Calculated properties

RPBE//rev-vdW-DF2 gives CH adsorbed on Mo(111) (lateral cell area: 1.2 nm²) (remark: the surface itself rearranges; at best metastable in rev-vdW-DF2; lies above a mixture of thinner and denser layers in rev-vdW-DF2) a mean formation energy per adsorbate at 9.2 per nm², against CH₄(g) and H₂(g) of 1.24 eV.